DFT results

| crystal | space group | system | functional | remark | result |
|---|---|---|---|---|---|
| tetragonal Fe2Ba3O7 | I4/mmm | - | r2SCAN | - | paramagnetic Curie–Weiss temperature 639 K |
| K4CaCe3S8 | R-3m | - | r2SCAN+rVV10 | - | Vzz(Ca) 0.98 ×10²¹ V/m²; EFG asymmetry parameter η at the Ca site 0.00; magnitude of CQ(Ca) 0.968 MHz; position of the highest-frequency peak in the calcium NQR spectrum 0.207 MHz |
| monoclinic PuKCl6 | C2/m | - | r2SCAN+rVV10 | - | computed electronic band gap 1.0 eV |
| AgAuTeSe3 | P21/m | holes | r2SCAN + spin-orbit coupling | The undoped crystal's own electrons and holes change the coefficient by 10 μV/K or more up to 10¹⁹ per cm³ at 300 K, up to 10²⁰ at 600 K and up to 10²⁰ at 900 K, and the second set's often at heavier doping and lower temperature too. Those values hang on the overlap, and on giving electrons and holes the same relaxation time. r2SCAN can close a real gap. HSE06 gives these bands a gap of 0.28 eV | highest power factor normalised by the relaxation time at 600 K 16 ×10¹⁰ W/(m K² s); highest power factor normalised by the relaxation time at 900 K 30 ×10¹⁰ W/(m K² s) |
| monolayer BiOBr on an Ag (100) electrode | - | - | r2SCAN+rVV10 | - | vacuum-level shift ΔE_vac upon sheet adsorption 0.099 eV |
| amorphous As26Ge26Ga17Se31 | - | - | r2SCAN with HSE06's shift | a learned potential made the glass; this method failed a lab check: Tauc gap, between like materials | computed Tauc gap energy ET 0.762 eV |
| tetragonal RhCo2Nb | P4/mmm | - | r2SCAN + spin-orbit coupling | - | magnetocrystalline anisotropy coefficient 0.79 MJ/m³; anisotropy energy E_ani 0.13 meV per magnetic atom; magnetocrystalline anisotropy field μ₀H_A 4.9 T; magnetic hardness parameter 2.48; theoretical maximum energy product 32 kJ/m³ |
| tetragonal Dy4Na5Si4O16F | I-4 | at a temperature of 300 K | r2SCAN | - | mode-heat-capacity-weighted average anharmonic linewidth as a percentage of frequency 3.1 |